DFT results

## third intermediate in the aqueous cleavage of the Ge-O bond of GeF3-OSiH3 (a cluster model of SiGe's oxide) by F⁻, 3 further explicit waters, etchant at 1 mol/L, associative path; at this point: adduct
ωB97M-V/SMD//B3LYP-D4 results
Ge-O Wiberg bond order (bond to the leaving group): 0.37
intrinsic atomic orbital charge on the central Ge: 1.84 e
intrinsic atomic orbital charge on the leaving O: -0.84 e

## the gas-phase reaction MoOF4 + Si(CH3)(OSiH3)3 → Mo(OSi(OSiH3)3)(CH3)F4, second reactant: a molecular model of a methyl; surface modeled: a low-k organosilicate
transition-state theory with Eckart tunneling on ωB97M-V//ωB97X-D3(BJ) results
remark: not checked against measurements
log10 of the reaction probability per collision (100 °C, high-pressure limit): -35.7
log10 of the reaction probability per collision (200 °C, high-pressure limit): -29.6
log10 of the reaction probability per collision (300 °C, high-pressure limit): -25.6
log10 of the reaction probability per collision (400 °C, high-pressure limit): -22.7

## gas-phase dissociative ionization e⁻ + nPrNH2 → CH3CH2CH2NH + H⁺ + 2 e⁻, parent molecule: propylamine
CCSD(T)//ωB97X-D3(BJ) results
thermochemical threshold energy at 0 K: 17.80 eV

## cation-substituted wurtzite AlN with 12.5 Mg and 12.5 Zr atoms per 100 cation sites and the dopants filling whole columns normal to the basal plane, variable-cell relaxation to zero stress, Al₃₆Mg₆Zr₆N₄₈ supercell
r²SCAN+rVV10 results
remark: this method missed its lab check
electromechanical coupling kt²: 11.2 %